First-principles data

Ru(CH3C(O)CHC(CH2)O)(acac)(CO)2 adsorbed on Ru(10-11), acac: acetylacetonate / rev-vdW-DF2 / maximum Ru–C bond distance in the adsorbate 2.09 angstrom
Ru(acac)(CO)2 adsorbed on Ru/Si-terminated CsCl-type RuSi(110), acac: acetylacetonate / rev-vdW-DF2 / maximum Ru–C bond distance in the adsorbate 2.00 angstrom